{"formula": "La3YS8", "sg": "P1", "xc": "DFT-r2SCAN", "orientationally averaged effective hole mass (harmonic average) [m_e]": 1.164, "modulus of rigidity (Hill average) [GPa]": 22.12, "Hill-averaged Young's modulus [GPa]": 59.76, "Poisson's ratio νH in the Hill approximation": 0.351, "longitudinal wave speed cL in a polycrystal [km s⁻¹]": 4.846}
{"formula": "Nb-V-Al compound Nb2V3Al", "sg": "R-3m", "xc": "DFT-HSE06", "formation enthalpy [eV per atom]": -0.18}
{"formula": "Sr-Ca-Cd compound SrCa2Cd", "sg": "P4mm", "xc": "DFT (LDA)", "formation enthalpy [eV per atom]": -0.18}
{"formula": "Hf-Zr-Rh compound Hf2ZrRh", "sg": "P4/mmm", "case": "+0.8% strain applied along the [110] axis", "xc": "DFT-r2SCAN", "average DOS within approximately ±0.2 eV of the Fermi level [states/eV per atom]": 0.872, "avg. Fermi velocity vF [10⁵ m/s]": 3.621, "ΔE vs. the undeformed cell [meV per atom]": 0.489, "uniaxial stress (tension positive) [GPa]": 0.977}